- amorphous SiO2 surface with 4.1 OH groups per nm², band of the Si-O stretch of OH bonded to Si (mixed with the Si-O stretch of O bonded to Hf and Si; one mode per cell) at the reacting site before the step (O)2Hf(NEtMe)2* + H2O → (O)2Hf(NEtMe)(OH)* + HNEtMe (earlier: Hf(NEtMe)4 binds at O-H and loses NEtMe as HNEtMe, then the grafted group loses NEtMe as HNEtMe to another O-H), 1.5 nm² cell: PBEsol (remark: one small patch, and a learned potential made the glass) average length of the stretching bonds 1.609 Å
- reaction Rh(cod)(Cp)* → Rh(cyclo[CH2CH2CHCHCH2CHCHCH])(Cp)* + H* on Rh(211) precovered with 7.9 O per nm², 1.78 nm² cell, cod: 1,5-cyclooctadiene: harmonic transition-state theory on RPBE//rev-vdW-DF2 (remark: the surface itself rearranges; the layer rearranges into a higher form than its reference, and a lower one may exist; an adsorbate's ring lies on the surface, and has nearly left its metal; the barrier may be too high, as the path starts above the reactants' lowest state; may be too fast, as any rise to the separated fragments isn't counted; the reactant is unbound in this method, so this means little) log10 k_fwd (s⁻¹) at 200 °C 4.3, log10 k_fwd (s⁻¹) at 300 °C 5.8, log10 k_fwd (s⁻¹) at 400 °C 6.8
- amorphous In-Ga-Zn-O (In:Ga:Zn = 5:1:6), In atom (neighbours O at 2.04, 2.14, 2.15 and 2.23 Å; H at 1.81 Å; nearest metal Zn at 3.10 Å; 1.81 Å from the defect) at an O vacancy holding one H (charge -1; as H on metal; the missing O was bonded to 3 In and 1 Ga; nearest metals In at 2.2 Å, In at 2.6 Å, Ga at 2.7 Å, In at 2.8 Å and In at 3.3 Å): HSE06 on r2SCAN geometries (remark: such values missed their lab check, which had only other elements; a learned potential made the glass; it may ionize in a larger cell; metals trap two of the electrons, and in HSE06 such forms are almost never as stable as charge +1) quadrupole coupling constant C_Q of ¹¹⁵In 323 MHz, ηQ 0.71
- a-Ga-Zn-O (cation ratio Ga:Zn = 2:1), O atom (neighbours Ga at 1.83 Å (which has 4 O), Ga at 1.84 Å (4 O), Zn at 1.94 Å (4 O); 2.25 Å from the defect) at an O vacancy (charge 0; the missing O was bonded to 2 Ga and 1 Zn; nearest metals Ga at 1.4 Å, Ga at 1.7 Å, Zn at 2.3 Å, Ga at 3.1 Å and Ga at 3.1 Å): HSE06 on r2SCAN geometries (remark: such values missed their lab check; a learned potential made the glass) ¹⁷O quadrupole coupling constant (C_Q) 5.84 MHz, ηQ 0.49
- polar orthorhombic (Pca21) HfO2 with Ti on 6.25% of the cation sites, clamped to the polar phase's (001) plane at +2% biaxial strain, in its own lowest orientation, one quasi-random Hf30Ti2O64 cell: LDA (remark: not checked against measurements) minimum pseudocubic lattice parameter 4.899 Å, intermediate edge length of the pseudocubic cell 5.057 Å, longest pseudocubic lattice constant 5.273 Å
- interstitial H in amorphous InGaZnO4 (cooling rate of 270 × 10¹² K/s), 168-atom sample no. 5, Fermi level at the conduction band minimum, against ½H2: HISS (remark: a learned potential made the glass; the activation energy is too high, to judge by measurements) formation plus migration energy for long-range diffusion, from the lowest-energy site, charge state +1 0.32 eV
- aqueous oxidation of the Ge-Ge bond of Ge(OGeH3)(GeH3)2-GeH3 (a cluster model of germanium under its native oxide) by H2O2, 3 further explicit waters, etchant at 1 mol/L, an alternative to the lowest path found, multistep oxidation: r2SCAN-D4/SMD//B3LYP-D4 (remark: this method missed its lab check; ωB97M-V's barriers for Ge and SiGe are far above those from measured etch rates) ΔG‡ at 25 °C (maximum rise in G from the reactants or any prior minimum) 114.8 kJ mol⁻¹
- unpassivated Si(100) reconstructed into asymmetric dimers with p(2×2) periodicity, band of the Hf-Cl stretch of Cl bonded to Hf (mixed with the motion of the slab's own bonds; the lower in wavenumber of 2 such; 2 modes per cell) at the reacting site after the step HfCl4 → HfCl3* + Cl*, 1.2 nm² cell: r2SCAN+rVV10 (remark: the product may have lower forms) average length of the stretching bonds 2.358 Å, k∥ (Cartesian, interatomic, along the bond) 11.2 eV/Å²
- amorphous In-Ga-Zn-O (In:Ga:Zn = 2:3:1), Zn atom (bonded to 5 O; 2.48 Å from the defect) at interstitial H (charge -1; as a hydroxyl; nearest metals Ga at 2.3 Å, Zn at 2.5 Å, In at 2.6 Å, Ga at 3.1 Å and In at 3.1 Å): LAK on r2SCAN geometries (remark: such values missed their lab check; a learned potential made the glass; metals trap two of the electrons, and in HSE06 such forms are almost never as stable as charge +1; includes a lasting rearrangement of the glass) C_Q (e²qQ/h) of ⁶⁷Zn 31.1 MHz
- reaction Ti(N(CH3)2)2Cl2* → Ti(N(CH3)2)2Cl* + Cl* on Si-terminated C54-TiSi2(111) precovered with 5.1 I per nm², 1.36 nm² cell: harmonic transition-state theory on optB88-vdW//rev-vdW-DF2 (remark: the same calculation in rev-vdW-DF2 missed its lab check on clean surfaces' barriers; the barrier may be too high, as the path starts above the reactants' lowest state; the layer rearranges into a higher form than its reference, and a lower one may exist; any barrier to entering the layer is left out; may be too fast, as any rise to the separated fragments isn't counted) log10(sr) at 300 °C, with sr the reactive sticking coefficient without blocking by the layer -2.0
- zircon-type HfSiO4, P-Y pair (P_Si–Y_Hf), charge -1, spin 1/2, about C1 symmetry, nucleus: Hf with 8 O at 2.08 to 2.28 Å, 3.45 Å from the atom with the most spin: HSE06 (remark: this charge is never the stable one; the isotropic part lacks core polarization) A_iso(¹⁷⁷Hf) -7.05 MHz, ¹⁷⁷Hf anisotropic hyperfine parameter b (A∥ = a + 2b) 0.27 MHz
- GaN, Al-B pair (Al_Ga–B_Ga), charge +1, spin 1/2, about Cs symmetry, nucleus: N with 4 Ga at 1.95 Å, 2.98 Å from the atom with the most spin, mean of 2 alike: DD-PBE0 on HSE06 geometries ¹⁴N Fermi contact hyperfine constant 3.50 MHz, ¹⁴N dipolar HFCC A_dip (A∥ = A_iso + 2A_dip) 2.55 MHz, ¹⁴N nuclear quadrupole coupling constant 0.19 MHz, site spin magnetisation (Voronoi-cell integration) 0.044 electrons
- non-crystalline Al2O3 carrying 7.2 fluorine atoms per nm² of surface, C atom (bonded to H, O and 2 C) of intact adsorbed AlMe2(OiPr), coverage 0.90 per nm²: r2SCAN ΔSCF on r2SCAN+rVV10 geometries (remark: not checked against measurements; one small patch, and a learned potential made the glass; the surface is metastable, as it has a lower form; a bond of the surface opens) C 1s core-level shift with respect to C bound to H, O and 2 C in gas-phase dimethylaluminum isopropoxide 0.84 eV, initial-state part of the C 1s shift (relative to C bonded to H, O and 2 C in gaseous AlMe2(OiPr)) 1.62 eV, final-state (screening) contribution to the C 1s core-level binding-energy shift relative to C bonded to H, O and 2 C in gaseous AlMe2(OiPr) -0.78 eV
- additional F atom in a-Hf41Si11N48, mean over cells: r2SCAN on a learned potential's geometries (remark: a learned potential made the glass) mean hop length along the easiest endless path 2.0 Å
- superlattice of alternating (110) layers of perovskite BaTiO3 and BaSnO3, 1 and 1 cation planes in turn, stress-free, space group P4mm, pseudocubic axes a ≤ b: LDA (remark: the same calculation in PBEsol on the r2SCAN+rVV10 structure missed its lab check) electronic contribution to the permittivity along a 5.20, ε∞ along b 5.20, optical permittivity ε∞ along c 5.02
- β-ZrF4(100) plus one ZrF4 formula unit, reaction Zr* + 4 F* + H2(g) → ZrHF3(g) + HF(g) at the added Zr atom (originally bonded to 6 F), 1.54 nm² cell: rev-vdW-DF2//r2SCAN+rVV10 (remark: r2SCAN+rVV10 missed its lab check on which materials etch) overall reaction energy per atom removed 3.54 eV